First-principles data

KSnAs (P63mc), neutral O interstitial, 24-atom cell; r2SCAN meta-GGA; maximum host-atom displacement Δr_max 0.335 angstrom
Ge (R-3m), neutral F interstitial, under +2% of biaxial strain in the (111) plane, 32-atom cell; DFT (PBE); maximum host-atom displacement Δr_max 0.060 angstrom
rock-salt PbTe, neutral tellurium interstitial, 32-atom host supercell; DFT (PBEsol); maximum host-atom displacement Δr_max 1.308 angstrom
monoclinic NbO4Y (P2/c), neutral oxygen monovacancy (4-fold site), 24-atom host supercell; DFT (PBEsol); maximum host-atom displacement Δr_max 0.097 angstrom
monoclinic GeSi5 (Cm), neutral interstitial oxygen, 36-atom host supercell; r2SCAN meta-GGA; maximum host-atom displacement Δr_max 0.337 angstrom
hexagonal CsLiO4S (P6_3), neutral oxygen interstitial, 28-atom host supercell; DFT (PBE); maximum host-atom displacement Δr_max 0.779 angstrom
rhombohedral AlGaO6Zn3 (R3m), neutral zinc interstitial, 33-atom host supercell; DFT (PBE); maximum host-atom displacement Δr_max 1.284 angstrom
CuPt-ordered In2PAs (R3m), neutral P interstitial, 28-atom cell; DFT (PBEsol); maximum host-atom displacement Δr_max 0.845 angstrom
Hg2SSe (P3m1), neutral O interstitial, 36-atom cell; DFT (PBE); maximum host-atom displacement Δr_max 0.681 angstrom
tetragonal TeZn (I-4m2), neutral tellurium interstitial, +1.2% biaxial strain in the (001) plane, 32-atom supercell; DFT (PBE); maximum host-atom displacement Δr_max 1.390 angstrom
rhombohedral AlN5Sc3Y (R3m), neutral nitrogen interstitial, 30-atom host supercell; DFT (PBE); maximum host-atom displacement Δr_max 0.368 angstrom
tetragonal CSi3 (P-4m2), neutral silicon monovacancy (next to 2 C), 32-atom host supercell; DFT (PBEsol); maximum host-atom displacement Δr_max 0.521 angstrom